Computed values

We ran HSE06+D3(BJ) on C16H20S2 (space group P-1) (at a pressure of 1 GPa) and found that its calculated E_gap is 3.29 eV.